Calculated properties

1. MnPd5P [P4/mmm]: PET-OMat-S (machine-learned potential) enthalpy of formation -0.44 eV atom⁻¹
2. Cs₅F₄I [C2/m, No. 12]: PBEsol atomic volume 33.2 A^3/atom